r2SCAN meta-GGA run on Ag₃NbTe₂S₂ in No. 35 finished: refractive indices for light polarised (along a) = 2.562, refractive indices for light polarised (along b) = 2.460, refractive indices for light polarised (along c) = 2.395
r2SCAN meta-GGA run on ZnS in P63mc finished: refractive indices for light polarised (across c) = 2.329, refractive indices for light polarised (along c) = 2.331 [experiment: ZnS (hexagonal, P63mc): refractive index 2.35 (at 633 nm, in the basal plane), refractive index 2.36 (at 633 nm, along c)]
r2SCAN meta-GGA run on ordered Mg₀.₂₅Zn₀.₇₅S in No. 6 finished: refractive indices for light polarised (at θ = 3° from z and φ = 0° from x) = 2.213, refractive indices for light polarised (along b) = 2.225, refractive indices for light polarised (at θ = 87° from z and φ = 180° from x) = 2.231
r2SCAN and r2SCAN+rVV10 run on BaCaCdSb₂ in No. 36 finished: refractive indices for light polarised (along a) = 3.285, refractive indices for light polarised (along b) = 3.268, refractive indices for light polarised (along c) = 3.195